Simulation summary

PBEsol ΔSCF on r2SCAN+rVV10 geometries predicts that a C atom (bonded to 3 H and C; one of 6 alike) of intact adsorbed W(NtBu)2(NMe2)2 on clean MgO(100) (surface coverage 0.57 nm⁻²) (remark: not checked against measurements) has a core-level C 1s binding-energy shift (relative to C bonded to 3 H and C in gaseous W(NtBu)2(NMe2)2) of -0.67 eV.